Simulation summary

rev-vdW-DF2 run on CuSn2SbBr8 (No. 99), fixed CuSn2SbCl8 cell finished: mean nearest-neighbour distance = 2.769 Å, average distance from the Br site to its first coordination shell = 2.811 Å
PBE+D3(BJ) run on In2Ga2Se3Te (No. 156), +2.25% shear, axes [11-20] and [1-100] finished: mean nearest-neighbour distance = 2.599 Å, minimum first-shell distance around Se = 2.528 Å, distance from Se to its farthest first-shell neighbor = 2.652 Å